First-principles data

crystal & symmetry & method & result \\
\hline
Au2 Ca1 Ga2 & P4/nmm & DFT (r2SCAN) & position of the reflectivity dip 740 nm; minimum reflectance of the dip 66 % \\
La5 Mg6 Y1 & Cmmm & DFT (r2SCAN) & B$_{0}$ 35 GPa \\